DFT results

crystal & space group & system & theory & enthalpy of formation [eV/atom] \\
\hline
GaScO$_3$ & C2/m, no. 12 & - & MACE-MPA-0+D3(BJ) (machine-learned potential) & -2.94 \\
Pb$_4$SO$_3$ & - & 2D sheet & MACE-MPA-0 (machine-learned potential) & -0.95 \\